DFT results

Calculations on rhombohedral OsNbLi2O6 (R3) ((0001) plane strained biaxially by -2.4%) with LDA yield a cell parameter a of 4.945 Å, a c-axis length of 13.77 Å, a mass per unit volume of 6.716 g/cm³, a mean nearest-neighbor separation of 1.920 Å, a minimum distance from Li to its nearest neighbors of 1.948 Å and a first-shell Li bond distance (max.) of 1.948 Å.
With rev-vdW-DF2, we obtain for Ge2SbAsTe5 (P3m1) (+1% biaxial strain in the (0001) plane) an out-of-plane strain normal to (0001) of -0.994 %.
With PET-OMAD-S (machine-learned potential), we obtain for hcp Fe (P63/mmc) (+3% uniaxial strain along [11-20]) (remark: without LO-TO splitting) an ω_max(Γ) of 303 cm^-1.
With PBEsol, we obtain for hexagonal Co6NbTa (P-6m2) a cell parameter a of 5.109 Å, a c-axis length of 4.105 Å, a mass per unit volume of 11.23 g/cm³, a mean nearest-neighbor separation of 2.457 Å, a minimum distance from Nb to its nearest neighbors of 2.556 Å and a first-shell Nb bond distance (max.) of 2.571 Å.
With PBE, we obtain for orthorhombic Ga2B2N3As (Pmm2) (cell parameters taken from Al2B2N3As) a mean nearest-neighbor separation of 1.769 Å and a mean first-shell distance at the Ga site of 1.911 Å.
Calculations on Ga2PAs (P3m1) (P3m1 order with 33% unlike pairs) with LDA yield a ΔHf of -0.34 eV per atom.
With PBE, we obtain for Ti2CdPb (Pmmm) (-0.75% biaxial strain in the (001) plane) a wavenumber of the lowest-lying optical phonon at the Brillouin zone centre (negative if imaginary) of 68.89 cm^-1.
With PBEsol, we obtain for a freestanding sheet of AsSbSeTe2 an ionization energy of 4.94 eV.
Calculations on alpha-LiBO2 ((001) plane strained biaxially by -0.5%) with GLLB-SC (remark: doubtful) yield a hole effective mass (harmonic mean over directions) of 2.143 m_e.
With PBE, we obtain for a freestanding sheet of Ga5InTe5Se (both in-plane lattice constants changed by +2.25%) (remark: doubtful) a CBM depth below vacuum of 4.21 eV.
Calculations on TiCuAl (I4mm) (on the lattice of NiCuAl) with PBEsol yield a bulk modulus B0 of 261 GPa.
Calculations on rhombohedral Fe2BiScO6 (R3) with PBEsol yield an average volume per atom of 10.9 A^3/atom.